Calculated properties

Q: What does DFT (r2SCAN) give for Zr2Se2S in No. 71?
A: The wavelength (dip in reflectance) is 460 nm and the reflectance (dip in reflectance) is 25 %.